DFT results

[r2SCAN+rVV10] am-SiO₂ with a surface OH concentration of 4.1 per nm², Cl atom (bonded to Nb; Cl-Nb 2.26 Å) of intact adsorbed NbCl5, adsorbed at an areal density of 0.69/nm² (remark: one small patch, and a learned potential made the glass; the surface is metastable, as it has a lower form): vertical distance above the highest heavy atom of the adsorbate-free surface = 4.4 Å
[r2SCAN+rVV10] 4H-SiC(0001) with a full monolayer of hydrogen atop the surface silicon atoms, Xe atom (no bond to the surface) of reacted XeF2 (split into Xe (with no bond to the surface), HF (with H from the slab, with no bond to the surface) and F (on Si)), adsorbed at an areal density of 1.02/nm² (remark: other products may be lower): vertical distance above the highest heavy atom of the adsorbate-free surface = 4.5 Å